{"compound": "CsTlCoI4", "space_group": "P21/m, #11", "method": "r2SCAN+U+rVV10", "electrons per atom (filled shells, Cs 5p)": 6.0, "band centre from the valence band top (filled shells, Cs 5p) [eV]": -7.25, "electrons per atom (filled shells, Tl 6s)": 2.0, "band centre from the valence band top (filled shells, Tl 6s) [eV]": -3.94, "electrons per atom (filled shells, Tl 6p)": 0.9, "electrons per atom (filled shells, Co 3d)": 7.4}
{"compound": "Ba2PbOsO6", "space_group": "P-1, #2", "method": "r²SCAN", "net magnetic moment [μB/atom]": 0.20}
{"compound": "C16H13Cl2P", "space_group": "P-1", "method": "r2SCAN with spin–orbit coupling", "valence spin splitting [meV]": 0.00, "valence spin splitting coefficient α [eV Å]": 0.00, "conduction spin splitting [meV]": 0.00, "conduction spin splitting coefficient α [eV Å]": 0.00}
{"compound": "LaPd4Sn12", "space_group": "Im-3", "method": "r²SCAN", "formation energy [eV/atom]": -0.35}
{"compound": "LiInTeS", "space_group": "Cc, #9", "method": "r2SCAN+rVV10", "field gradient Vzz (Li) [×10²¹ V/m²]": -0.101, "field gradient's asymmetry (Li)": 0.76, "quadrupole coupling size (Li) [MHz]": 0.098, "highest NQR line (Li) [MHz]": 0.054, "field gradient Vzz (In) [×10²¹ V/m²]": 1.01, "field gradient's asymmetry (In)": 0.33}
{"compound": "NiPd3P2", "space_group": "Ibam", "method": "r²SCAN", "formation energy [eV/atom]": -0.43}
{"compound": "VNi14Al", "space_group": "P4/mmm, #123", "method": "r²SCAN", "site moments (V) [μB]": -0.61, "site moments (Al) [μB]": -0.03}
{"compound": "Rb3LuP2", "space_group": "Ibam, #72", "method": "r2SCAN+rVV10", "electron mass (along a) [m_e]": 0.37, "electron mass (along c) [m_e]": 0.41, "electron mass (along b) [m_e]": 0.44}
{"compound": "Pd8P", "space_group": "I4/mmm", "method": "r²SCAN", "mean interband ε2 from 800 to 2500 nm": 65}
{"compound": "C16H24MgN2O8", "space_group": "P-1, #2", "method": "r2SCAN+rVV10", "nearest neighbours (H–O) [Å]": 1.00, "nearest neighbours (H–C) [Å]": 1.08, "nearest neighbours (C–O) [Å]": 1.25, "nearest neighbours (N–C) [Å]": 1.34, "nearest neighbours (C–C) [Å]": 1.39, "nearest neighbours (Mg–O) [Å]": 2.02}
{"compound": "Zn3InAlSe6", "space_group": "R3", "method": "r²SCAN", "r2SCAN gap without the coupling [eV]": 1.89}
{"compound": "Rb2Nb6VCl18", "space_group": "R-3", "method": "r2SCAN+U", "elastic constant (C15) [GPa]": -2.8}